DFT results

Calculations on Cs2BaCdAs2 [Pccm] with SevenNet-0 (machine-learned potential) yield a ΔE vs. P-4m2 order of -12.12 meV per atom.
With BLYP+U, we obtain for CoB4O7 [Cmcm] (no spin) (remark: doubtful: it includes the strain energy of another functional's geometry) a total energy with respect to the ferromagnetically initialised solution of 2513 meV per Co atom.
With DFT-HSE06, we obtain for KGaSiS$_{4}$ [I-4] a calculated minimum vertical band gap of 4.486 eV and a hole eff. mass (directional harmonic avg.) of 1.780 m0.
Calculations on Mg$_{3}$FeO$_{4}$ [Cmmm] with N12-SX (remark: not the ground state; doubtful) yield a CBM effective mass of 3.71 m0.
With r²SCAN+D3(BJ), we obtain for 2H-SnS$_{2}$ a cell volume per atom of 23.0 A^3/atom.
Calculations on PdGa$_{6}$ [P4/mmm] with DFT-r2SCAN yield a density of states within about 0.2 eV of the Fermi energy of 0.309 states/eV per atom.
With rSCAN, we obtain for ZnAl$_{4}$Sb$_{4}$S [R3m] a CBM effective mass of 0.18 m0.
Calculations on Co$_{4}$PtPd$_{4}$ [I4/mmm] with EAM (force field) yield a bulk elastic modulus of 206 GPa.
With DFT (LDA), we obtain for CoHgF$_{2}$ [R-3m] (parallel spins) a largest on-site spin moment of 2.407 μ_B.
With DFT-PBEsol, we obtain for EuCu$_{2}$Si$_{2}$ [I4/mmm] (P = 8 GPa) a density of states within about 0.2 eV of the Fermi energy of 1.252 states/eV per atom, a spin polarisation in the vicinity of the Fermi level of 76.30 % and a largest on-site spin moment of 6.364 μ_B.
Calculations on cubic BaTiO3 [Pm-3m] (at 8 GPa) with DFT (LDA) (remark: doubtful) yield a hole eff. mass (directional harmonic avg.) of 1.086 m0.
With DFT (LDA), we obtain for ZrSc$_{3}$N$_{4}$ [Pm-3m] a calculated E$_{g}$ of 0.00 eV.
With DFT-PBEsol, we obtain for NaFe2Sb2 [I4/mmm] (+1.6% uniaxial strain along [100]) a density of states within about 0.2 eV of the Fermi energy of 0.495 states/eV per atom, a spin polarisation in the vicinity of the Fermi level of 3.76 %, a largest on-site spin moment of 2.056 μ_B, a total energy per atom referenced to zero strain of 0.170 meV per atom and an applied uniaxial stress (σ > 0 for tension) of 0.180 GPa.
With HSE06+D3, we obtain for C$_{2}$N$_{4}$O$_{4}$Te$_{3}$ [C2/c] a calculated minimum vertical band gap of 1.339 eV.
Calculations on EuAgTeF [P4/nmm] with SevenNet-l3i5 (machine-learned potential) yield a bulk elastic modulus of 44 GPa.
Calculations on Ti$_{3}$MoSi$_{4}$ [Pmmm] (ε$_{biax}$ = -1.5% in the (001) plane) with SOGGA yield a density of states within about 0.2 eV of the Fermi energy of 0.582 states/eV per atom, a total energy per atom referenced to zero strain of 3.438 meV per atom and a mean in-plane stress (negative in compression) of -2.445 GPa.
Calculations on LaAg$_{2}$O$_{4}$ [I4$_{1}$/a] (ε$_{biax}$ = -0.75% in the (001) plane) with vdW-DF2 yield a calculated E$_{g}$ of 0.00 eV.
With DFT-r2SCAN, we obtain for CaLaCuS$_{3}$ [Cmcm] a hole eff. mass (directional harmonic avg.) of 0.981 m0.
With DFT-PBEsol, we obtain for Pb$_{4}$MgS$_{5}$ [I4] a cell volume per atom of 24.3 A^3/atom.
Calculations on Mn$_{4}$Al$_{3}$ [I4/mmm] with PET-OMat-S (machine-learned potential) yield a cell volume per atom of 12.0 A^3/atom.
Calculations on Ba$_{2}$MnO$_{3}$ [P-3m1] (P = 16 GPa) with HLE17 yield a net magnetic moment μ of 0.83 μB per atom.
Calculations on Co$_{4}$Ni$_{3}$Cu [P2/m] (uniaxially strained by +2% along [010]) with EAM (force field) yield a cell volume per atom of 11.2 A^3/atom.
With MS0, we obtain for ordered Mg$_{0.25}$Hg$_{0.75}$S [R3m] a calculated E$_{g}$ of 0.28 eV.
With DFT-r2SCAN, we obtain for CaLaGaGe [Amm2] an E$_{f}$ of -0.79 eV/atom.